GaAlP2 (P-4m2) by DFT (PBE) => lowest optical phonon at the zone centre (negative if imaginary) 122.7 cm⁻¹, mean electronic relative permittivity 9.345, long-wavelength refractive index (mean over directions) 3.057
AlN by DFT (PBE) => lowest optical phonon at the zone centre (negative if imaginary) 235.1 cm⁻¹
ordered Sn1.5Ge0.5C (Cm) by MACE-MPA-0 (machine-learned potential) => lowest optical phonon at the zone centre (negative if imaginary) 51.06 cm⁻¹
wurtzite AlP (P63mc), -1% biaxial strain in the (0001) plane by DFT (PBE) => lowest optical phonon at the zone centre (negative if imaginary) 103.1 cm⁻¹
MgCd2CoO4 (P3m1) by MACE-MPA-0 (machine-learned potential) (remark: not the ground state) => lowest optical phonon at the zone centre (negative if imaginary) 37.00 cm⁻¹
B2 MgTl (Pm-3m), under biaxial strain of +1.5% in the (001) plane by AM05 => lowest optical phonon at the zone centre (negative if imaginary) 145.4 cm⁻¹
ordered In0.125Al0.875P0.625As0.375 (Cm) by PET-OMAD-S (machine-learned potential) => lowest optical phonon at the zone centre (negative if imaginary) 52.36 cm⁻¹
Zn3Cd4SeTe6 (Cm) by PET-MAD-S 1.6 (machine-learned potential) => lowest optical phonon at the zone centre (negative if imaginary) 29.73 cm⁻¹
Mo3Ge2Si4 (Fmm2) by MACE-MPA-0 (machine-learned potential) => lowest optical phonon at the zone centre (negative if imaginary) 147.0 cm⁻¹
wurtzite CuCl, under biaxial strain of -1.5% in the (0001) plane by DFT-LDA => lowest optical phonon at the zone centre (negative if imaginary) 34.57 cm⁻¹
wurtzite LiI by vdW-DF-cx => lowest optical phonon at the zone centre (negative if imaginary) 24.71 cm⁻¹
HfSe2 (P21/c), +2% biaxial strain in the (100) plane, other dimensions held by DFT (PBE) => lowest optical phonon at the zone centre (negative if imaginary) 45.10 cm⁻¹
chalcopyrite-type ZnSnSb2 by PET-MAD-S 1.6 (machine-learned potential) => lowest optical phonon at the zone centre (negative if imaginary) 56.84 cm⁻¹
brannerite-type ThTi2O6, +2% strain applied along the [001] axis by SevenNet-l3i5 (machine-learned potential) => lowest optical phonon at the zone centre (negative if imaginary) 100.2 cm⁻¹
ordered SnSe0.4Te0.6 (R-3m) by PET-OMat-S (machine-learned potential) => lowest optical phonon at the zone centre (negative if imaginary) -37.66 cm⁻¹
LaTeCl (P6_3mc) by PBE+D3(BJ) => lowest optical phonon at the zone centre (negative if imaginary) 44.93 cm⁻¹, mean electronic relative permittivity 6.377, long-wavelength refractive index (mean over directions) 2.525
MgGeO3 (C2/m) by rigid-ion Morse (force field) => lowest optical phonon at the zone centre (negative if imaginary) 112.7 cm⁻¹
Hg2MgSTe2 (Imm2) by MACE-MPA-0 (machine-learned potential) => lowest optical phonon at the zone centre (negative if imaginary) 17.41 cm⁻¹
YInN2 (P3m1) by RPBE => lowest optical phonon at the zone centre (negative if imaginary) 99.37 cm⁻¹
trigonal Te, +2% strain along the [11-20] axis, no transverse cell relaxation by PBE+D3(BJ) => lowest optical phonon at the zone centre (negative if imaginary) 79.87 cm⁻¹
ordered Hg0.25Zn0.75Te (P3m1) by Stillinger-Weber (force field) => lowest optical phonon at the zone centre (negative if imaginary) 31.58 cm⁻¹
CoPtSi4 (P4/mmm) by DFT (PBEsol) => lowest optical phonon at the zone centre (negative if imaginary) 133.6 cm⁻¹
α-PbO (P4/nmm) by PET-MAD-S 1.6+D3(BJ) (machine-learned potential) => lowest optical phonon at the zone centre (negative if imaginary) 85.36 cm⁻¹
SnSe2, sheet by PET-OMat-S (machine-learned potential) => lowest optical phonon at the zone centre (negative if imaginary) 103.8 cm⁻¹